Computed values

N on O's site in amorphous Ga-Zn oxide (Ga:Zn = 5:1), at an O site originally bonded to Ga at 1.79 Å, Ga at 1.88 Å, Ga at 1.91 Å, Fermi level at the conduction band minimum, against ½N2 and ½O2 by HSE06 (relaxed in HSE06) (remark: a learned potential made the glass; not checked against measurements, and a related check on crystals missed; one site in one model) -> defect formation energy, q = +1 6.55 eV, defect formation energy, q = 0 4.64 eV, defect formation energy, q = -1 2.80 eV
α-Al2O3 (R-3c, no. 167), indium substitutional on aluminum, charge +1, spin 1/2, about C1 symmetry, nucleus: Al with 6 O at 1.82 to 1.96 Å, 1.95 Å from the atom with the most spin by DD-PBE0 on HSE06 geometries (remark: the isotropic part lacks core polarization) -> ²⁷Al Fermi contact coupling A_iso -11.3 MHz, ²⁷Al dipolar hyperfine coupling b (A∥ = a_iso + 2b) 0.74 MHz
4H-SiC, carbon-carbon pair (C_i–C_i), 4H polytype, charge 0, Cs symmetry, local vibrational mode: the 3rd highest of 7, mainly a stretch of C-C by r2SCAN -> fraction of the mode's kinetic energy on the other of the two defect C atoms 0.49, squared amplitude of the mode's normalized mass-weighted eigenvector on one C atom 1.44 Å from the defect's C 0.35, fraction of the mode's kinetic energy on one of the two C atoms of the defect 0.10, squared amplitude of the mode's normalized mass-weighted eigenvector on one C atom 1.42 Å from the defect's C 0.04, polar angle θ of the displacement relative to c (other C of the two in the defect) 72 degrees
stack of α-In2Se3 (fourfold side up), α-In2Se3 (fourfold side down) and α-In2Se3 (fourfold side down) (bottom to top) in AcBbA CbBaC AbBcA stacking, sites lettered from the bottom, anions in capitals by optB86b-vdW (remark: not checked against measurements; rough, as the gap is nearly or fully closed) -> average electrostatic potential at the atoms of layer 2 relative to those of layer 1 (layers numbered from the bottom) 158.1 mV, average electrostatic potential at the atoms of layer 3 relative to those of layer 2 (layers numbered from the bottom) -816.8 mV
WSSe/MoSe2 heterobilayer with AbA BaB stacking (WSSe on top, Se-W-S from bottom to top), sites lettered from the bottom, anions in capitals, strained to a common lattice by r2SCAN+rVV10 (remark: not checked against measurements) -> vertical distance between the nearest atomic planes of adjacent layers 3.282 Å, electrostatic potential offset between vacuum plateaus (top minus bottom) -671.5 mV, interlayer shear mode frequency in the rigid-layer approximation 16.6 cm⁻¹, out-of-plane rigid-layer mode frequency 28.4 cm⁻¹, electron transfer from the bottom layer to the top layer -1.01 ×10¹² cm⁻²
gaseous BH(NMe2)⁻, singlet, anion of: (dimethylamido)hydridoboron by ωB97X-D3(BJ) (remark: the ion is at best metastable) -> B–H distance (center to ligand) 1.244 Å, internuclear separation R(B–N) 1.436 Å, θ(H–B–N) 106 degrees
oxygen vacancy (V_O) in amorphous indium gallium oxide with In:Ga = 1:2, 180-atom sample no. 1 by DD-PBE0 (remark: a learned potential made the glass; not checked against measurements; corrected for the glass's own relaxation) -> trap depth below EC of the (+2/0) level, with the energetically preferred site taken for each charge 0.18 eV
amorphous In-Ga-Zn oxide (In:Ga:Zn = 10:1:1), O atom (bonded to 3 In and 1 Ga; 3.41 Å from the defect) at interstitial H (charge +1; as a hydroxyl; nearest metals In at 2.6 Å, In at 2.6 Å, Ga at 2.7 Å, In at 3.1 Å and Zn at 3.2 Å) by HSE06 on r2SCAN geometries (remark: such values missed their lab check; a learned potential made the glass) -> ¹⁷O quadrupolar coupling constant C_Q 2.31 MHz
the gas-phase protolysis TiCl4 + CH3CH(CH3)OH → Ti(CH3CH(CH3)O)Cl3 + HCl by transition-state theory with Eckart tunneling on PBE0-D3(BJ)//ωB97X-D3(BJ) (remark: the same calculation in ωB97M-V missed its lab check on rates) -> log10 of the high-pressure-limit rate constant (cm³ molecule⁻¹ s⁻¹) at 100 °C -15.7, log10 of the high-pressure-limit rate constant (cm³ molecule⁻¹ s⁻¹) at 200 °C -15.5, log10 of the high-pressure-limit rate constant (cm³ molecule⁻¹ s⁻¹) at 300 °C -15.4, log10 of the high-pressure-limit rate constant (cm³ molecule⁻¹ s⁻¹) at 400 °C -15.3
alpha-quartz SiO2 (P3221), As on Si's site next to As on Si's site, charge +1, spin 1/2, about C1 symmetry, nucleus: O with 1 Si at 1.64 Å and 1 As at 1.72 Å, 1.72 Å from the atom with the most spin by HSE06 (remark: this charge is never the stable one) -> principal component of A(¹⁷O) with the smallest absolute value -71.2 MHz, ¹⁷O principal hyperfine coupling constant (middle by magnitude) -71.9 MHz, ¹⁷O HFC principal value Aii (greatest in magnitude) -96.5 MHz, core correction A1c to the ¹⁷O Fermi-contact hyperfine coupling 4.51 MHz
perovskite-structured SrTiO3, (001) film at -2% biaxial strain, space group I4cm by LDA (remark: not checked against measurements) -> strain energy relative to the unstrained cell 37.7 meV per formula unit, average biaxial stress (+ tensile, − compressive) -6.0 GPa
zinc-blende GaSb (F-43m), Ge on Sb's site, charge -1, no free-carrier scattering, 1e20 defects/cm³ by PBEsol (partly with r2SCAN force constants) + T-matrix and Boltzmann transport (remark: the same calculation in r2SCAN missed its lab check on dopants that give free carriers; the defect's scattering is probably a little low; the host's gap nearly or wholly closes in this functional) -> lattice thermal conductivity at 300 K with defect scattering from force-constant changes only 27.7 W m⁻¹ K⁻¹
the reaction CH3CH(CH3)NCH(O)CHNCH(CH3)CH3* → iPr-dad* + O* on Ni(111), iPr-dad: 1,4-diisopropyl-1,4-diazabutadiene by optB88-vdW//rev-vdW-DF2 (remark: the same calculation in rev-vdW-DF2 missed its lab check) -> energy barrier for the surface reaction from the adsorbed initial state 0.52 eV
cyclo[C(O)CHCHCHCHCHCHCH]* + * → cyclo[C(O)CCHCHCHCHCHCH]* + H* over Cu(111) by harmonic transition-state theory on RPBE//rev-vdW-DF2 -> log10(kf/s⁻¹) at 200 °C 1.2, log10(kf/s⁻¹) at 300 °C 3.3, log10(kf/s⁻¹) at 400 °C 4.9, log10 of the backward rate constant in site⁻¹ s⁻¹ at 300 °C and unit coverages 8.2
B at the Σ7 (321)[-111] symmetric tilt grain boundary in fcc Ir, interstitial, 3.62 solute atoms per nm² by r2SCAN -> minimum B–Ir separation 2.19 Å, q_Bader(B solute) 0.27 e, normal expansion relative to the clean grain boundary 0.11 Å
the gas-phase dissociative ionization e⁻ + HfCpCl → HfCp⁺ + Cl + 2 e⁻ by PBE0-D3(BJ)//ωB97X-D3(BJ) (remark: not checked against measurements; a ground state's spin is unsure) -> thermodynamic threshold energy at 0 K 11.37 eV